Pt(MeCp)Me3 adsorbed on β-Si3N4(0001) with 6.0 F and 6.0 NH per nm², adsorbed as the whole molecule, 0.67 per square nanometre
functional: r2SCAN+rVV10
closest nonbonded contact between adsorbate Pt and surface F: 3.45 Å
largest Pt-C bond length change, adsorbed minus free molecule: 0.020 Å